| Formula | System | Method | Remark | Result |
|---|---|---|---|---|
| amorphous indium gallium oxide with an atomic In:Ga ratio of 2:1 | Ga atom (bonded to 4 O at 1.84 to 1.90 Å), quenched structure 6, no defects | r2SCAN with semicore states | such values missed their lab check; a learned potential made the glass | C_Q(⁷¹Ga) 24.0 MHz |
| amorphous Ga-Zn oxide (Ga:Zn = 5:1) | Ga atom (bonded to 4 O at 1.80 to 1.93 Å), defect-free, quenched sample 7 | LAK on r2SCAN geometries | such values missed their lab check; a learned potential made the glass | C_Q(⁷¹Ga) -19.1 MHz |
| amorphous In-Ga-Zn-O (In:Ga:Zn = 1:2:1) | Ga atom (bonded to 4 O; 3.75 Å from the defect) at interstitial H (charge -1; as a hydroxyl; nearest metals Zn at 2.3 Å, Zn at 2.4 Å, Zn at 2.6 Å, Ga at 2.8 Å and Ga at 3.5 Å) | HSE06 on r2SCAN geometries | such values missed their lab check; a learned potential made the glass; metals trap two of the electrons, and in HSE06 such forms are almost never as stable as charge +1; includes a lasting rearrangement of the glass | C_Q(⁷¹Ga) 16.0 MHz |
| amorphous gallium zinc oxide with an atomic Ga:Zn ratio of 2:1 | Ga atom (bonded to 4 O; 2.94 Å from the defect) at an O vacancy holding one H (charge +1; as H on metal; the missing O was bonded to 3 Ga; nearest metals Ga at 1.8 Å, Ga at 1.9 Å, Ga at 2.9 Å, Ga at 3.5 Å and Zn at 3.5 Å) | LAK on r2SCAN geometries | such values missed their lab check; a learned potential made the glass | C_Q(⁷¹Ga) 26.4 MHz |
| amorphous gallium zinc oxide with an atomic Ga:Zn ratio of 1:1 | Ga atom (bonded to 4 O; 3.85 Å from the defect) (the lower in coupling of 2 such) at an O vacancy holding two H (charge +2; as one H on metal and a hydroxyl; the missing O was bonded to 2 Ga and 1 Zn; nearest metals Zn at 1.7 Å, Ga at 1.8 Å, Ga at 3.0 Å, Ga at 3.1 Å and Ga at 3.6 Å) | r2SCAN meta-GGA | such values missed their lab check; a learned potential made the glass; includes a lasting rearrangement of the glass; the sign means little, as η is near 1 | C_Q(⁷¹Ga) 8.2 MHz; η$_{Q}$ 0.92 |
| amorphous In-Ga-Zn-O (In:Ga:Zn = 2:3:1) | Ga atom (bonded to 4 O at 1.82 to 1.89 Å) (the lower in coupling of 2 such), quenched structure 7, no defects | r2SCAN with semicore states | such values missed their lab check; a learned potential made the glass | C_Q(⁷¹Ga) 16.5 MHz |
| amorphous In-Ga-Zn oxide (In:Ga:Zn = 1:3:2) | Ga atom (bonded to 4 O at 1.80 to 1.89 Å), defect-free, quenched sample 6 | LAK on r2SCAN geometries | such values missed their lab check; a learned potential made the glass | C_Q(⁷¹Ga) -17.0 MHz |
| a-Ga$_{2}$O$_{3}$ | Ga atom (bonded to 6 O at 1.94 to 2.10 Å), quenched structure 6, no defects | r2SCAN with semicore states | such values missed their lab check; a learned potential made the glass | C_Q(⁷¹Ga) -8.8 MHz |